Calculated properties

Q: What does r²SCAN give for scandium at the (11-21)[1-100] symmetric tilt grain boundary in hcp ruthenium (replacing ruthenium 3.2 Å from the grain-boundary plane, one solute atom for every 0.84 nm²) (remark: this method missed its lab check)?
A: The energy change on moving the solute from a substitutional site in bulk Ru to the segregation site is -0.10 eV.

Q: What does r²SCAN give for the Ru(0001)/bcc Ta(110) CSL heterointerface containing W (one impurity atom per 0.76 nm², near-coincidence match of 6:5 surface cells, in-plane rotation 19.5°, misfit accommodated by straining the tantalum 0.2% and -1.8%) (remark: not checked against measurements; an idealized interface, with no sites tried inside the Ta)?
A: The solute binding energy at the most stable site relative to a substitutional site in bulk Ru, negative if bound is -0.10 eV.

Task: estimate the r²SCAN result for Mo at the coincidence interface of Ru(0001) with β-Si3N4(0001) (substituting on the most compressed Ru site, one solute atom per 1.58 nm², matched at 25:3 surface cells, rotated by 30°, Si3N4 strained by 2.6% and 2.6%) (remark: not checked against measurements; an idealized interface, with no sites tried inside the Si3N4).
Answer: energy change on moving the solute from a substitutional site in bulk Ru to the segregation site -0.29 eV

Task: estimate the r²SCAN result for interfacial Mn at coincident Ru(0001)/TaN(0001) (WC type, Ta-terminated) (1 solute per 1.01 nm², 16:13 surface unit cell match, twist angle 13.9°, TaN strain 2.2% and 2.2%) (remark: not checked against measurements; an idealized interface, with no sites tried inside the TaN).
Answer: solute binding energy at the most stable site relative to a substitutional site in bulk Ru, negative if bound -0.12 eV

Q: What does r²SCAN give for Ti at the coincidence interface of Ru(0001) with Ti(0001) (one impurity atom per 1.01 nm², near-coincidence match of 16:13 surface cells, in-plane rotation 13.9°, misfit accommodated by straining the titanium 2.2% and 2.2%) (remark: not checked against measurements; an idealized interface, with no sites tried inside the Ti)?
A: The solute binding energy at the most stable site relative to a substitutional site in bulk Ru, negative if bound is -0.26 eV.

Q: What does GGA-PBEsol give for Si at the coincidence interface of Ru(0001) with Al-terminated α-Al2O3(0001) (one solute atom per 0.76 nm², matched at 3:1 surface cells, rotated by 30°, Al2O3 strained by -1.6% and -1.6%) (remark: not checked against measurements; an idealized interface, with no sites tried inside the Al2O3; the cell's two interfaces act on each other across the thin layer)?
A: The solute binding energy at the most stable site relative to a substitutional site in bulk Ru, negative if bound is -0.63 eV.